First-principles data

tetragonal BaC4O4 (I4/mcm) was studied in PBE0, where its theoretical minimum direct band gap equals 5.05 eV, its density ρ equals 3.26 g/cc and its energy relative to the most stable decomposition products equals 320 meV per atom.
Within r2SCAN meta-GGA, YMnCo (Imma) is found to have a density ρ of 6.57 g/cc, a cohesive energy per atom of 4.10 eV/atom and a DOS at E_F of 0.66 per eV per atom.
Within r2SCAN meta-GGA, ScTiGa2 (Fm-3m) is found to have a density ρ of 5.58 g/cc, an energy relative to the most stable decomposition products of 123 meV per atom, a cohesive energy per atom of 4.08 eV/atom and a DOS at E_F of 0.48 per eV per atom.
Within r2SCAN meta-GGA, Ni2ZnO4 spinel is found to have a density ρ of 6.00 g/cc, an energy relative to the most stable decomposition products of 15 meV per atom, a cohesive energy per atom of 4.42 eV/atom and a DOS at E_F of 0.58 per eV per atom.
tetragonal CaSrS2 (P4/mmm) was studied in HSE06 hybrid DFT, where its ΔE_f equals -2.30 eV/atom.
Within HSE06 hybrid DFT, monoclinic Fe2Mn3Se6 (C2) is found to have a theoretical electronic band gap of 1.85 eV.
orthorhombic Cu3Ca2O5 (Cmmm) was studied in r2SCAN meta-GGA, where its density ρ equals 4.96 g/cc, its energy relative to the most stable decomposition products equals 26 meV per atom and its cohesive energy per atom equals 4.75 eV/atom.
Within r2SCANh, rhombohedral BiCs4O3I (R3m) is found to have a theoretical minimum direct band gap of 3.06 eV and a density ρ of 4.73 g/cc.